* Li₇Cu (C2/m): PET-OMat-S (machine-learned potential) formation energy 0.0 eV/atom